Calculated properties

zinc-blende BeTe, (110) surface plane, 9.9 Å slab | LDA (remark: doubtful: it includes the strain energy of another functional's geometry) | E_surf: 0.72 J/m2
N3TiZr2 [P-3m1, no. 164], neutral Ti vacancy (V_Ti), 24 atoms per supercell | PBE | electronic density of states near the Fermi level (within about 0.4 eV): 0.322 states/eV per atom
Mg4SiGe [P4/mmm], (101) surface, 7.2 Å film | HSE03 | calculated minimum vertical band gap: 0.998 eV
AgInSn [P3m1, no. 156], (11-20) surface plane, 8.4 Å slab | PBEsol | workfunction: 4.18 eV
ordered Ge0.25Si0.75O2 [C2/m, no. 12], Ag dopant on a Si site (Ag_Si) (site 2 of 2), on 1 of 9 sublattice sites | r2SCAN+rVV10 | calculated width of the largest electronic gap close to EF: 3.012 eV | calculated highest occupied to lowest unoccupied eigenvalue gap: 0.580 eV
ordered InSe0.5S0.5 [P-3m1, no. 164], 2D form, 3 monolayers | revPBE+D3(BJ) (remark: doubtful) | E_vac − E_CBM: 4.47 eV
N4Si3, (0001) thin film, approx. thickness 7 Å, Sb instead of the outermost N | PBE | IP: 5.21 eV
AlGa2N3 [P3m1, no. 156], neutral Ga vacancy (V_Ga) (site 3 of 4), 36 atoms per supercell | PBE | average outward displacement of the defect's nearest neighbors: 0.231 Å | largest displacement magnitude among host-lattice atoms: 0.232 Å